First-principles data

| Formula | Space group | System | Functional | Remark | Result |
|---|---|---|---|---|---|
| Au2 Ba1 Ca1 Zn2 | No. 164 | - | PET-MAD-S 1.6 (machine-learned potential) | - | wavenumber of the lowest-lying optical phonon at the Brillouin zone centre (negative if imaginary) 52.26 1/cm |
| Ag1 Se2 Y1 | No. 19 | - | HSE06 | - | calculated band-gap energy 2.10 eV |
| RuIn3 | P42/mnm | +2.4% shear strain between [001] and [110] | PET-MAD-S 1.6 (machine-learned potential) | - | strain energy per atom 2.937 meV atom⁻¹; shear stress τ 1.726 GPa |
| BaCuNiGa | R3m | on the lattice of BaIrNiGa | r2SCAN | - | mean nearest-neighbour distance 2.617 Å; mean Cu-site bond distance (CN = 6) 2.482 Å |
| Mo1 Se1 Te1 | No. 6 | - | r2SCAN+D3(BJ) | doubtful | conduction-band effective mass 0.67 mₑ |
| Rb2Mg2AsSb | P4mm | - | DD-r2SCANH | - | calculated minimum vertical band gap 2.164 eV |
| Ag2 Mg1 Se4 Ti1 | No. 82 | - | r2SCAN | - | calculated band-gap energy 1.35 eV |
| Ag2 Cu1 | No. 194 | - | PBEsol | - | phonon-limited basal-plane resistivity at 300 K 2.815 uOhm cm; phonon-limited electrical resistivity ρ$_{c}$ at 300 K 2.860 uOhm cm; electron-phonon coupling constant λ 0.189; mean free path l$_{e}$ of conduction electrons at 300 K 29.94 nm |